DFT results

Within MACE-MPA-0 (machine-learned potential), orthorhombic Fe$_{3}$Co$_{2}$Ni$_{7}$ (space group #47) is found to have a volume of 11 Å³/atom.